Computed values

Q: What does LDA give for a neutral N interstitial in MgZrGa2 (P4/mmm) (32-atom cell, from the pure elements) (remark: doubtful: it includes the strain energy of another functional's geometry)?
A: The E_f is -1.4 eV.

Q: What does rVV10 give for a neutral missing selenium atom (site 7 of 8) in ordered NbW0.5Mo0.5Se4 (P3m1, #156) (supercell size: 36 atoms, reference: pure elements)?
A: The E_f is 2.3 eV.